Calculated properties

HSE06 on r²SCAN geometries gives lanthanum interstitial at the 90° Shockley partial in Si (space group Fd3̄m, no. 227) (Burgers vector 1/6⟨112⟩, line along ⟨110⟩, glide plane (111), core structure: glide set, with the single-period reconstruction, one defect per 15.4 Å of line) (remark: the same calculation in r2SCAN missed its lab check; the clean core has a lower form, which was corrected for) a binding energy to the dislocation (positive if they attract, charge +1) of 2.81 eV.
r2SCAN gives Ge substituting for Si at the 30° Si-core basal Shockley partial in SiC (space group P6₃mc, no. 186) (4H polytype, Burgers vector 1/3⟨1-100⟩, line along ⟨11-20⟩, glide plane (0001), core structure: glide set, with its core atoms paired along the line, one defect per 12.3 Å of line) (remark: this method missed its lab check in Si) a binding energy to the dislocation (positive if they attract, charge 0) of 0.16 eV.